First-principles data

Within HSE06 hybrid DFT, a (10-10) slab of CaLa2ZrO6 (R-3) (5.2 Å film) is found to have an ionisation energy of 5.63 eV.
Within HSE06+D3, a 2D slab of LiCN4H2O (P-1) (1 layer) is found to have an ionisation energy of 6.43 eV.
A (1 1 0) slab of Cu2CdSiS2Se2 (Fmm2) (5.5 Å film) was studied in HSE06 hybrid DFT, where its ionisation energy equals 6.47 eV.
Within r2SCAN meta-GGA, a (1 0 0) slab of Rb2AgAuH6 (I4/mmm) (8.7 Å film) is found to have an ionisation energy of 4.81 eV.
Within DFT (PBEsol), a (1 0 0) slab of In5GaAs2Sb4 (C2) (13.4 Å film) is found to have an ionisation energy of 4.53 eV.
A (1 1 0) slab of HfWO4 (I4_1md) (7.2 Å film) was studied in WC, where its ionisation energy equals 4.09 eV.
Within r2SCAN meta-GGA, a (0 1 0) slab of KTlO (C2/m) (7.2 Å film) is found to have an ionisation energy of 3.77 eV.
A (0 1 0) slab of ZrTiTe3 (P2_1/m) (5.7 Å film) was studied in HSE06 hybrid DFT, where its ionisation energy equals 4.92 eV.
Within HSE06 hybrid DFT, a (11-20) slab of SrPb2Te3 (P-3m1) (11.5 Å film) is found to have an ionisation energy of 4.68 eV.
A 2D slab of PbBi2Po4 (R-3m) (2 layers) was studied in SCAN+rVV10, where its ionisation energy equals 4.84 eV.
A (1 0 1) slab of Rb2PdBr4Cl2 (I4/mmm) (5.9 Å film) was studied in r2SCAN meta-GGA, where its ionisation energy equals 6.47 eV.
A (1 0 0) slab of ZrTiAs2Te2 (Imm2) (3.6 Å film) was studied in DFT-LDA, where its ionisation energy equals 4.59 eV.